Computed values

r2SCAN predicts that Bi2AuAgBa2 [P-6m2] ((1,1) superlattice) has a density of states within about 0.4 eV of the Fermi energy of 0.070 states/eV per atom. PBEsol gives Ta2MoWN4 [P-6m2] (2 + 2 superlattice) a density of states within about 0.4 eV of the Fermi energy of 0.392 states/eV per atom. PBEsol predicts that PdNiCo2Fe2 [P3m1] ((2,2) superlattice) has a density of states within about 0.4 eV of the Fermi energy of 1.228 states/eV per atom, a spin polarisation of the electronic states near the Fermi level of -54.79 % and a maximum local spin moment of 2.617 μB. PBE gives Al4Cu2NiCo [P4/mmm] ((2,2) superlattice) (remark: doubtful) a density of states within about 0.4 eV of the Fermi energy of 0.309 states/eV per atom and a maximum local spin moment of 0.532 μB. PBEsol gives AlGaNAs [Pmm2] a density of states within about 0.4 eV of the Fermi energy of 0.163 states/eV per atom. r2SCAN gives ThCr2Si2-type Ni2BaAs2 a density of states within about 0.4 eV of the Fermi energy of 0.712 states/eV per atom. PBEsol gives WMoSi2C4 [P3m1] ((2,2) superlattice) a density of states within about 0.4 eV of the Fermi energy of 0.419 states/eV per atom. AM05 predicts that Ga2NAs [P3m1] has a density of states within about 0.4 eV of the Fermi energy of 0.141 states/eV per atom.